First-principles data

r2SCAN+rVV10+SOC run on TiSi4C5 [R3m] finished: calculated bandgap = 1.12 eV
DFT-PBEsol run on Ni20B6Sn3 [Fm-3m] (remark: doubtful: the moment doesn't fit the electron count, so bands are partly filled on this k-mesh) finished: largest on-site spin moment = 0.047 μ_B
vdW-DF-C09 run on beta-TaNO (001) [P2_1/c], film thickness 5.2 Å finished: ionisation energy = 6.29 eV
MACE-MPA-0 (machine-learned potential) run on Ni2GaAs [Pmc2_1] finished: volume = 13.9 Å³ per atom
DFT-r2SCAN run on B3Sb2As [Imm2] finished: calculated lowest direct bandgap = 1.445 eV
r2SCAN+SOC run on CoWP [Pnma], (001) surface, 6.7 Å film (remark: doubtful: it includes the strain energy of another functional's geometry) finished: E_surf = 2.60 J m-2
DFT-PBEsol run on M'-LuTaO4 [P2/c], (010) surface, 5.4 Å film finished: E_vac − E_CBM = 3.17 eV
RPBE run on YScN2 (010) [C2/m], film thickness 8.3 Å (remark: doubtful: it includes the strain energy of another functional's geometry) finished: E_surf = 2.28 J m-2
Stillinger-Weber (force field) run on Cd2Zn3Se2Te3 [R3m] finished: elastic constant C44 = 24.43 GPa
SevenNet-l3i5 (machine-learned potential) run on BaCa3Zn2N4 [Amm2], C substituting for N (site 2 of 4), 1 in 12 finished: substitution energy E_sub = 2.86 eV
PBEsol0 run on La6YLuO12 [R-3] finished: calculated bandgap = 5.99 eV
PET-OMAD-S (machine-learned potential) run on phi-AgIn2 [I4/mcm], neutral In-on-Ag antisite, 24-atom cell, Ag-rich finished: energy of formation = 0.52 eV
DFT-PBEsol run on Fe3CoPdNi (010) [Amm2], film thickness 5.5 Å (remark: doubtful) finished: electronic DOS in a window of about ±0.2 eV centered on the Fermi energy = 1.107 states/eV per atom, spin polarisation near the Fermi level = -62.44 %
DFT-PBE run on TaNiAl2 [I-4m2] finished: electronic DOS in a window of about ±0.2 eV centered on the Fermi energy = 0.750 states/eV per atom, mean carrier speed at the Fermi energy = 3.194 10⁵ m/s
DFT-PBE run on Cs2AgInBr3Cl3 [Fmm2], neutral In interstitial, 30-atom cell, from the pure elements finished: energy of formation = 0.98 eV
DFT-PBEsol run on HfPtSi2 [Pmn2_1], neutral hafnium monovacancy, 32 atoms/cell finished: mean outward relaxation of the nearest neighbours around the defect = -0.054 Å, maximum atomic displacement in the host lattice = 0.208 Å
DFT-PBEsol run on half-Heusler NiZnSb (110), film thickness 6.2 Å finished: work function φ = 4.64 eV
DFT-PBEsol run on GaAl4P5 [Imm2] (remark: without LO-TO splitting) finished: maximum zone-center phonon frequency (no LO-TO splitting) = 447 1/cm
PET-OMat-S (machine-learned potential) run on Ti2Ni2GeSi [P2_1/m] finished: volume = 13.6 Å³ per atom
PET-MAD-S 1.6+D3(BJ) (machine-learned potential) run on BiSb3Se4Te2 [Pm] finished: G_H = 18.82 GPa, Hill Young's modulus E_H = 47.75 GPa, isotropic Poisson ratio (VRH) = 0.269
DFT-PBEsol run on AlB3SbAs3 [R3m] finished: formation energy per atom = 0.21 eV atom⁻¹
DFT-PBE run on LaBr2Cl [Pm] finished: formation energy per atom = -2.23 eV atom⁻¹
DFT-r2SCAN run on rock-salt ZrN [Fm-3m], (001) surface, 20.5 Å film finished: E_surf = 1.57 J m-2
DFT-PBE run on In2AlGaO6 [R3] (remark: doubtful: it includes the strain energy of another functional's geometry) finished: formation energy per atom = -1.90 eV atom⁻¹